Computed values

We ran r2SCAN + T-matrix and Boltzmann transport on substitutional N on the O site (NO) in m-ZrO2 (1×10²⁰ defects per cm³ on 3-coordinated O sites, each of charge -1, excluding phonon scattering by free carriers) (remark: this method missed its lab check on dopants that give free carriers; the defect's scattering is probably a little low; the host's anharmonic force constants fit less well than usual) and found that its mean phonon-defect scattering rate from the force-constant change alone (1.5 THz) is 0.17 ns⁻¹, its mean phonon-defect scattering rate from the force-constant change alone (2 THz) is 0.51 ns⁻¹, its mean phonon-defect scattering rate from the force-constant change alone (3 THz) is 5.0 ns⁻¹, its mean phonon-defect scattering rate from the force-constant change alone (4 THz) is 19 ns⁻¹, its mean phonon-defect scattering rate from the force-constant change alone (6 THz) is 16 ns⁻¹ and its mean phonon-defect scattering rate from the force-constant change alone (8 THz) is 19 ns⁻¹.